Relaxed structures from a DFT study of Ge on B's site at the B core of the 90° Shockley partial in BAs (F-43m)

They can include metastable forms and reference structures, such as a clean host or a free molecule. Learned potentials proposed many of the starting structures, and made any amorphous part.

The defect in the dipole's cell (As288B287Ge, net moment 1 μB), relaxed in r2SCAN:
576
Lattice="16.5858 -16.6472 0.0114 18.557 16.6472 -0.0169 0 0 13.5337" pbc="T T T"
As 17.325 -14.205 0.023
B 19.235 -13.493 0.023
As 13.285 -11.446 0.017
As 19.149 -11.422 0.017
B 15.237 -10.739 0.019
B 21.065 -10.7 0.011
As 9.28 -8.687 0.016
As 15.203 -8.658 0.015
As 21.038 -8.647 0.01
B 11.254 -7.97 0.004
B 17.161 -7.966 0.015
As 17.181 -5.89 0.015
As 22.984 -5.914 0.005
B 24.928 -5.264 0.022
B 7.245 -5.196 0.01
B 13.266 -5.181 0.011
B 19.143 -5.2 0.013
As 24.959 -3.219 0.026
As 7.163 -3.114 0
As 13.352 -3.095 0.012
As 19.228 -3.127 0.014
B 3.211 -2.43 0.022
B 15.365 -2.416 0.014
B 21.193 -2.441 0.007
As 15.593 -0.342 0.025
B 0.984 0.355 0.034
B 6.679 0.39 0.039
B 17.57 0.352 0.01
As 17.798 2.425 0.013
As 29.995 2.369 0.014
As 6.475 2.491 -0.003
As 12.095 2.58 0.015
B 25.816 2.996 0.023
B 19.785 3.118 0.01
B 31.935 3.124 0.01
B 14.025 3.196 0.011
As 25.844 5.119 0.01
As 14.088 5.241 0.009
As 19.89 5.192 0.009
B 27.837 5.835 0.003
B 16.029 5.911 0.007
B 21.872 5.872 0.01
As 10.251 7.984 -0.008
As 16.056 7.969 0.006
As 21.902 7.956 0.007
B 12.191 8.642 0.012
B 23.87 8.644 0.009
B 17.996 8.663 0.003
As 12.182 10.682 0.025
As 17.975 10.733 0.001
As 23.849 10.737 0.002
B 14.103 11.38 -0.005
B 19.912 11.432 0.001
As 19.834 13.508 0.001
B 15.94 14.181 -0.007
B 26.893 -2.591 0.085
As 2.981 -0.338 0.062
B 11.852 0.565 0.198
As 27.123 -0.591 0.324
Ge 9.947 0.495 0.983
As 10.301 -3.009 1.598
As 29.459 -0.538 1.559
As 9.277 2.709 1.577
B 7.356 5.978 1.646
As 14.407 -14.216 1.71
B 16.332 -13.501 1.713
As 16.236 -11.429 1.709
As 22.036 -11.393 1.694
B 12.254 -10.788 1.707
B 18.17 -10.73 1.707
As 12.236 -8.677 1.701
As 18.136 -8.659 1.705
As 23.928 -8.64 1.68
B 8.29 -7.972 1.709
B 14.211 -7.973 1.708
B 20.077 -7.96 1.703
B 25.874 -8 1.697
As 25.874 -5.973 1.704
As 14.232 -5.879 1.709
As 20.095 -5.896 1.703
As 8.286 -5.848 1.698
B 27.803 -5.313 1.746
B 16.214 -5.196 1.709
B 22.043 -5.216 1.699
B 10.278 -5.132 1.651
As 4.239 -3.107 1.718
As 16.3 -3.116 1.714
As 22.111 -3.15 1.7
B 29.697 -2.565 1.692
B 24.061 -2.491 1.712
B 6.199 -2.374 1.732
B 12.4 -2.359 1.687
B 18.287 -2.426 1.707
As 18.475 -0.351 1.708
As 24.205 -0.406 1.681
B 20.458 0.342 1.687
B 33.232 0.345 1.686
B 14.737 0.368 1.742
As 14.912 2.445 1.709
As 20.738 2.411 1.7
As 3.635 2.455 1.707
B 28.87 2.972 1.701
B 16.871 3.13 1.707
B 22.774 3.078 1.698
B 5.511 3.196 1.689
B 11.192 3.319 1.688
As 28.826 5.11 1.694
As 16.969 5.201 1.701
As 22.855 5.165 1.701
As 11.215 5.327 1.693
B 24.858 5.825 1.713
B 13.152 5.946 1.699
B 18.93 5.893 1.7
As 24.875 7.946 1.701
As 13.163 7.981 1.704
As 18.965 7.968 1.697
B 15.093 8.662 1.697
B 20.924 8.661 1.697
As 15.073 10.716 1.695
As 20.907 10.744 1.695
B 16.994 11.421 1.692
B 22.861 11.451 1.696
As 16.918 13.488 1.686
B 18.828 14.2 1.69
As 18.615 16.291 1.697
As 27.797 -3.284 1.778
As 12.789 -0.296 1.784
B 3.961 0.376 1.764
As 26.732 2.301 1.76
As 6.033 -0.272 1.858
B 26.167 0.276 1.89
As 9.866 -0.33 3.245
B 9.4 -2.364 3.333
As 32.287 -0.38 3.349
B 30.263 0.304 3.314
B 8.318 3.33 3.304
As 8.319 5.34 3.333
As 17.329 -14.204 3.404
B 19.238 -13.49 3.407
As 13.282 -11.453 3.397
As 19.149 -11.424 3.399
B 15.235 -10.745 3.398
B 21.068 -10.717 3.393
As 9.278 -8.69 3.399
As 15.203 -8.663 3.397
As 21.036 -8.661 3.392
B 11.249 -7.96 3.387
B 17.161 -7.969 3.396
B 22.967 -7.975 3.38
As 17.182 -5.894 3.397
As 22.972 -5.937 3.388
As 11.258 -5.841 3.374
B 24.914 -5.314 3.39
B 13.254 -5.166 3.401
B 19.143 -5.202 3.395
B 7.305 -5.123 3.402
As 24.928 -3.295 3.393
As 30.638 -3.203 3.399
As 13.318 -3.071 3.415
As 19.226 -3.13 3.395
As 7.288 -2.99 3.402
B 3.195 -2.434 3.4
B 15.349 -2.409 3.411
B 21.188 -2.444 3.391
As 21.347 -0.369 3.381
As 2.969 -0.341 3.412
B 23.299 0.3 3.356
B 0.993 0.356 3.39
B 17.572 0.354 3.424
As 17.803 2.427 3.401
As 23.712 2.359 3.416
As 29.97 2.376 3.374
As 12.026 2.485 3.383
As 6.456 2.564 3.402
B 13.98 3.143 3.395
B 19.792 3.119 3.394
B 31.926 3.115 3.377
As 25.842 5.119 3.429
As 14.066 5.211 3.391
As 19.895 5.196 3.391
B 27.838 5.831 3.394
B 16.015 5.892 3.391
B 21.879 5.879 3.39
B 10.252 5.977 3.381
As 10.253 8.001 3.389
As 16.048 7.957 3.388
As 21.913 7.969 3.387
B 12.197 8.644 3.399
B 17.99 8.655 3.388
B 23.889 8.667 3.389
As 12.189 10.676 3.413
As 17.971 10.727 3.384
As 23.883 10.778 3.385
B 14.102 11.389 3.392
B 19.907 11.427 3.384
As 19.826 13.502 3.38
B 15.938 14.183 3.375
B 26.827 -2.595 3.487
As 15.577 -0.335 3.458
B 11.822 0.39 3.461
B 25.813 2.999 3.466
B 6.929 0.57 3.699
As 26.522 -0.591 3.762
B 8.553 0.574 4.464
As 24.239 -0.561 4.933
As 9.186 2.537 4.947
As 29.489 -0.411 5.046
B 7.361 5.976 5.046
As 14.393 -14.221 5.089
B 16.324 -13.507 5.094
As 16.231 -11.434 5.092
As 22.032 -11.381 5.094
B 12.28 -10.754 5.088
B 18.167 -10.734 5.091
As 12.252 -8.66 5.08
As 18.133 -8.664 5.089
As 23.932 -8.636 5.073
B 8.288 -7.976 5.092
B 14.221 -7.964 5.087
B 20.072 -7.968 5.084
B 25.873 -7.981 5.089
As 25.874 -5.951 5.096
As 8.288 -5.856 5.091
As 14.241 -5.877 5.087
As 20.088 -5.908 5.086
B 27.81 -5.303 5.115
B 10.278 -5.152 5.081
B 16.221 -5.196 5.089
B 22.032 -5.237 5.08
As 27.799 -3.272 5.143
As 22.087 -3.187 5.081
As 4.219 -3.124 5.085
As 16.312 -3.12 5.093
As 10.3 -3.045 5.071
B 24.028 -2.574 5.074
B 29.663 -2.505 5.08
B 6.153 -2.372 5.086
B 12.347 -2.357 5.129
B 18.299 -2.425 5.09
As 18.505 -0.351 5.103
B 20.48 0.347 5.084
B 33.227 0.344 5.05
B 3.841 0.373 5.117
As 26.986 2.341 5.149
As 14.891 2.442 5.097
As 20.735 2.417 5.089
As 3.629 2.463 5.09
B 16.863 3.124 5.089
B 22.753 3.095 5.088
B 28.954 3.08 5.091
B 5.511 3.22 5.096
B 11.127 3.185 5.068
As 11.176 5.243 5.067
As 16.965 5.198 5.085
As 22.849 5.178 5.086
As 28.878 5.167 5.081
B 13.123 5.903 5.082
B 18.929 5.888 5.083
B 24.847 5.852 5.098
As 13.148 7.952 5.085
As 18.964 7.964 5.08
As 24.871 7.958 5.085
B 15.085 8.641 5.079
B 20.922 8.655 5.08
As 15.073 10.696 5.075
As 20.903 10.737 5.075
B 16.992 11.418 5.074
B 22.854 11.44 5.075
As 16.921 13.49 5.068
B 18.835 14.2 5.071
As 18.63 16.292 5.062
As 5.793 -0.287 5.168
B 14.601 0.372 5.157
As 12.532 -0.265 5.258
B 27.532 0.298 5.277
As 8.658 -0.267 6.442
B 9.13 -2.337 6.674
As 21.443 -0.376 6.739
As 32.351 -0.376 6.749
B 23.491 0.302 6.717
B 30.406 0.297 6.723
As 23.758 2.369 6.749
B 8.339 3.264 6.675
As 8.318 5.292 6.724
As 17.324 -14.204 6.789
B 19.233 -13.492 6.789
As 13.286 -11.446 6.783
As 19.149 -11.42 6.783
B 15.237 -10.74 6.784
B 21.064 -10.696 6.779
As 9.282 -8.686 6.785
As 15.204 -8.658 6.781
As 21.039 -8.643 6.777
B 11.258 -7.975 6.773
B 17.162 -7.966 6.781
B 22.974 -7.953 6.766
As 11.276 -5.872 6.76
As 17.184 -5.89 6.782
As 22.988 -5.907 6.775
B 24.934 -5.255 6.787
B 7.254 -5.176 6.779
B 13.267 -5.182 6.78
B 19.147 -5.201 6.779
As 24.97 -3.205 6.796
As 30.641 -3.221 6.758
As 7.184 -3.084 6.773
As 13.351 -3.095 6.783
As 19.234 -3.127 6.781
B 3.209 -2.429 6.789
B 15.365 -2.416 6.783
B 21.205 -2.446 6.774
As 2.981 -0.338 6.826
As 15.591 -0.341 6.8
B 0.984 0.355 6.796
B 6.723 0.398 6.847
B 17.574 0.352 6.783
As 17.799 2.424 6.781
As 29.995 2.369 6.78
As 6.483 2.494 6.776
As 12.067 2.557 6.795
B 25.828 3.011 6.793
B 19.789 3.118 6.78
B 31.935 3.124 6.775
B 14.003 3.181 6.779
As 25.849 5.128 6.778
As 14.078 5.231 6.777
As 19.891 5.193 6.777
B 27.841 5.839 6.771
B 16.021 5.906 6.775
B 21.874 5.873 6.778
B 10.247 5.952 6.756
As 10.25 7.983 6.762
As 16.052 7.966 6.773
As 21.905 7.959 6.774
B 12.192 8.637 6.777
B 17.993 8.661 6.77
B 23.874 8.65 6.777
As 12.184 10.673 6.789
As 17.974 10.731 6.768
As 23.856 10.747 6.771
B 14.104 11.376 6.76
B 19.911 11.432 6.768
As 19.833 13.507 6.767
B 15.941 14.18 6.757
B 26.912 -2.583 6.856
As 27.213 -0.583 7.114
B 11.61 0.573 7.062
B 9.957 0.566 7.76
As 29.48 -0.552 8.33
As 9.327 2.544 8.3
As 23.93 -8.641 8.449
B 10.281 -5.134 8.419
As 10.306 -3.016 8.36
B 33.23 0.345 8.449
B 7.358 5.974 8.414
As 14.405 -14.216 8.476
B 16.33 -13.5 8.479
As 16.235 -11.428 8.475
As 22.034 -11.388 8.459
B 12.257 -10.789 8.475
B 18.169 -10.728 8.473
As 12.239 -8.68 8.468
As 18.137 -8.657 8.472
B 8.29 -7.97 8.476
B 14.213 -7.973 8.475
B 20.078 -7.957 8.47
B 25.873 -7.997 8.464
As 25.873 -5.968 8.474
As 14.235 -5.88 8.476
As 20.099 -5.893 8.471
As 8.289 -5.844 8.465
B 27.808 -5.326 8.506
B 16.218 -5.196 8.475
B 22.048 -5.208 8.467
As 27.809 -3.305 8.544
As 4.235 -3.107 8.483
As 16.306 -3.117 8.479
As 22.123 -3.143 8.471
B 29.705 -2.578 8.459
B 24.077 -2.483 8.484
B 6.189 -2.366 8.496
B 12.39 -2.356 8.452
B 18.296 -2.426 8.473
As 18.505 -0.353 8.466
As 24.26 -0.402 8.469
As 12.738 -0.283 8.531
B 20.507 0.34 8.45
B 3.943 0.377 8.529
B 14.704 0.367 8.495
As 26.746 2.311 8.527
As 14.905 2.443 8.472
As 20.753 2.41 8.463
As 3.631 2.458 8.472
B 28.872 2.976 8.468
B 16.867 3.128 8.472
B 22.788 3.072 8.467
B 5.505 3.206 8.451
B 11.177 3.311 8.453
As 28.83 5.113 8.461
As 16.967 5.2 8.467
As 22.861 5.163 8.466
As 11.204 5.314 8.461
B 24.862 5.829 8.481
B 13.142 5.938 8.466
B 18.929 5.892 8.466
As 24.877 7.949 8.468
As 13.159 7.974 8.47
As 18.964 7.967 8.464
B 15.089 8.659 8.464
B 20.923 8.661 8.463
As 15.071 10.713 8.462
As 20.906 10.744 8.461
B 16.992 11.419 8.458
B 22.86 11.453 8.462
As 16.916 13.486 8.452
B 18.825 14.199 8.455
As 18.609 16.291 8.458
As 5.999 -0.267 8.622
B 26.229 0.282 8.653
As 9.854 -0.243 9.774
B 8.341 3.283 10.019
B 22.967 -7.968 10.144
As 11.26 -5.845 10.136
B 9.403 -2.305 10.055
As 32.288 -0.381 10.116
B 30.263 0.305 10.09
As 29.969 2.377 10.143
As 12.031 2.486 10.137
B 31.925 3.114 10.145
As 8.327 5.306 10.082
B 10.248 5.973 10.144
As 23.883 10.78 10.15
As 19.82 13.5 10.145
B 15.939 14.182 10.143
As 17.325 -14.203 10.169
B 19.233 -13.486 10.17
As 13.282 -11.453 10.165
As 19.147 -11.421 10.164
B 15.235 -10.744 10.165
B 21.065 -10.713 10.158
As 9.28 -8.69 10.165
As 15.204 -8.663 10.164
As 21.037 -8.657 10.159
B 11.251 -7.962 10.154
B 17.162 -7.968 10.164
As 17.185 -5.893 10.164
As 22.975 -5.928 10.157
B 24.915 -5.298 10.16
B 13.256 -5.167 10.166
B 19.146 -5.199 10.163
B 7.305 -5.115 10.165
As 24.942 -3.272 10.171
As 30.64 -3.206 10.171
As 13.32 -3.072 10.171
As 19.235 -3.127 10.163
As 7.29 -2.976 10.158
B 26.854 -2.6 10.236
B 3.185 -2.434 10.164
B 15.351 -2.409 10.172
B 21.199 -2.439 10.162
As 21.385 -0.365 10.157
As 2.945 -0.342 10.17
As 15.582 -0.335 10.198
B 23.347 0.294 10.162
B 0.979 0.356 10.153
B 11.795 0.404 10.202
B 17.581 0.353 10.174
As 17.806 2.426 10.16
As 23.724 2.357 10.188
As 6.454 2.57 10.152
B 25.817 3.001 10.233
B 13.981 3.146 10.159
B 19.796 3.117 10.156
As 25.845 5.12 10.195
As 14.066 5.212 10.156
As 19.897 5.195 10.155
B 27.839 5.832 10.161
B 16.014 5.893 10.157
B 21.881 5.877 10.155
As 10.25 7.998 10.155
As 16.047 7.957 10.154
As 21.913 7.968 10.152
B 12.195 8.641 10.165
B 17.989 8.655 10.154
B 23.89 8.668 10.156
As 12.188 10.672 10.181
As 17.969 10.726 10.151
B 14.102 11.386 10.16
B 19.904 11.425 10.15
B 6.877 0.568 10.414
As 26.624 -0.597 10.459
B 8.524 0.561 11.075
As 9.18 2.515 11.697
As 12.252 -8.66 11.847
As 23.932 -8.639 11.83
B 22.032 -5.229 11.849
B 10.278 -5.141 11.832
As 4.209 -3.128 11.847
As 10.3 -3.025 11.798
B 6.139 -2.374 11.842
As 24.276 -0.526 11.796
As 29.491 -0.409 11.824
B 20.475 0.347 11.847
B 33.225 0.343 11.822
B 11.127 3.175 11.822
As 11.174 5.239 11.831
As 16.968 5.199 11.848
As 28.877 5.166 11.849
B 13.122 5.903 11.848
B 18.931 5.888 11.847
B 7.36 5.971 11.79
As 18.964 7.963 11.845
B 15.085 8.641 11.846
B 20.922 8.653 11.845
As 15.072 10.696 11.844
As 20.9 10.735 11.841
B 16.991 11.418 11.842
B 22.851 11.437 11.84
As 16.92 13.49 11.838
B 18.833 14.2 11.839
As 18.628 16.292 11.83
As 14.392 -14.22 11.858
B 16.323 -13.507 11.862
As 16.23 -11.433 11.86
As 22.03 -11.381 11.856
B 12.279 -10.755 11.856
B 18.166 -10.733 11.858
As 18.133 -8.663 11.856
B 8.288 -7.976 11.857
B 14.221 -7.963 11.854
B 20.072 -7.967 11.852
B 25.871 -7.98 11.853
As 8.287 -5.854 11.852
As 14.241 -5.877 11.852
As 20.09 -5.906 11.854
As 25.872 -5.949 11.862
B 27.809 -5.301 11.883
B 16.221 -5.195 11.855
As 27.799 -3.271 11.908
As 22.097 -3.177 11.854
As 16.312 -3.118 11.856
B 24.034 -2.545 11.852
B 29.663 -2.503 11.852
B 12.354 -2.358 11.887
B 18.298 -2.424 11.854
As 5.74 -0.284 11.901
As 18.502 -0.35 11.86
B 3.805 0.377 11.871
B 14.624 0.371 11.896
As 26.984 2.333 11.913
As 14.898 2.445 11.856
As 20.733 2.417 11.853
As 3.623 2.466 11.85
B 16.868 3.125 11.851
B 22.751 3.095 11.854
B 28.951 3.078 11.859
B 5.508 3.22 11.851
As 22.847 5.176 11.852
B 24.846 5.85 11.863
As 13.147 7.954 11.853
As 24.87 7.957 11.851
As 12.577 -0.274 11.957
B 27.538 0.296 12.029
As 8.51 -0.388 12.964
B 9.108 -2.389 13.406
B 8.32 3.285 13.417
B 22.972 -7.959 13.528
As 11.272 -5.862 13.52
As 30.639 -3.217 13.53
As 21.396 -0.368 13.525
As 32.349 -0.376 13.52
B 23.394 0.299 13.494
B 30.408 0.299 13.497
As 23.731 2.361 13.523
As 8.309 5.31 13.474
B 10.247 5.952 13.518
